Si(110) slab with H atoms on the remaining surface sites, loss peak (mostly the Si-H stretch of SiH bonded to three Si; the higher in wavenumber of 2 such) in the infrared difference spectrum (after less before, reacting groups only, field normal to the surface, 20 cm-1 line width) of the step SiHCl3(g) → SiHCl2* + Cl* (at two bonded surface atoms (bare Si and bare Si)), 1.3 nm² cell by r²SCAN+rVV10 (remark: the product may have lower forms) => band position (harmonic approximation) 2155 cm-1
otherwise H-covered 4H-SiC(000-1) with bilayer steps, band of the Si-H stretch of SiH3 bonded to Si (the higher in wavenumber of 2 such; one mode per cell) at the reacting site after the step SiH4(g) → SiH3* + H* (at an atom of a step's edge and the lower terrace's nearest (bare Si and bare C); with very narrow terraces), 2.6 nm² cell by rev-vdW-DF2 (remark: the product may have lower forms) => band position (harmonic approximation) 2126 cm-1
β-Si3N4(0001) with NH2 and NH coverages of 6.0 and 6.0 nm⁻², band of the symmetric N-H stretch of weakly hydrogen-bonded NH2 bonded to Si (the lower in wavenumber of 2 such; 2 modes per cell) at the reacting site after the step N-H* + MoCl5 → N-MoCl4* + HCl, 1.5 nm² cell by DFT (PBEsol) (remark: such values missed their lab check in r2SCAN+rVV10; the product may have lower forms) => intensity-weighted average harmonic wavenumber 3330 cm-1
amorphous SiO2 with 4.1 OH/nm², band of the symmetric C-H stretch of CH3 bonded to C (one mode per cell) at the reacting site after the step O-H* + Si(nPr)(OMe)3 → O-Si(nPr)(OMe)2* + MeOH, 1.5 nm² cell by DFT (PBEsol) (remark: such values missed their lab check in r2SCAN+rVV10; one small patch, and a learned potential made the glass; the product may have lower forms) => band position (harmonic approximation) 2947 cm-1
hydroxylated m-HfO2(-111) (2.3 terminal OH and 2.3 μ-OH per nm²), band of the bend of OH bonded to Hf (one mode per cell) at the reacting site before the step O-H* + ZnEt2 → O-ZnEt* + C2H6, 1.3 nm² cell by r²SCAN+rVV10 (remark: such values missed their lab check in r2SCAN+rVV10) => band position (harmonic approximation) 690 cm-1
NH2/NH3-terminated AlN(0001) (3:1 ratio, all surface Al atoms capped), band of the antisymmetric N-H stretch of hydrogen-bonded NH3 bonded to Al (3 modes per cell), 1.0 nm² cell by rev-vdW-DF2 (remark: the slab has an unscreened polarization field) => intensity-weighted average harmonic wavenumber 3196 cm-1
alpha-Al2O3, Va(Al)–N(O) complex, charge +4, C1 symmetry, local vibrational mode: the 2nd highest of 3, mainly a stretch of O-N by DFT (r2SCAN) (remark: its lab check passed, but had no case like this) => harmonic wavenumber ν̃ 1223 cm-1, ν̃_harm (¹⁴N → ¹⁵N at the defect's N) 1197 cm-1, ¹⁸O-labelled mode wavenumber in the harmonic approximation (label replacing one ¹⁶O at 1.28 Å from the N of the defect) 1208 cm-1